With r2SCAN, we obtain for La₂NiSi₂ (C2/m) (no spin) a calculated bandgap energy of 0.0 eV. Calculations on LaNi₄B (P6/mmm) with r²SCAN+rVV10 yield a calculated bandgap energy of 0.0 eV. Calculations on Cs₃Bi₇Se₁₂ (Cm) with r²SCAN+rVV10 yield a calculated bandgap energy of 0.9 eV. With r²SCAN+rVV10, we obtain for K₁₆Si₈PoSe₇S₁₆ (Cm) a calculated bandgap energy of 2.6 eV. With HSE06, we obtain for Zn3CoFe8O16 (P-4m2) a calculated bandgap energy of 2.6 eV. With HSE06, we obtain for Pd₃SnP₁₆F₄₈ (R3m) a calculated bandgap energy of 1.6 eV. Calculations on Ba7CaW8N24 (P1) with HSE06 yield a calculated bandgap energy of 2.3 eV. Calculations on ullmannite-type PdSbS with r²SCAN+rVV10 yield a calculated bandgap energy of 0.0 eV. Calculations on Ba₇PbTa₃₂O₈₈ (P312) with r2SCAN yield a calculated bandgap energy of 3.5 eV. With HSE06, we obtain for Bi₂₄NbAs₇S₄₈ (P1) a calculated bandgap energy of 1.4 eV. Calculations on Sn₅O₆ (P2₁/c) with HSE06 yield a calculated bandgap energy of 1.8 eV. Calculations on Ag₂HfTe₃ (C2/m) with HSE06 yield a calculated bandgap energy of 1.1 eV.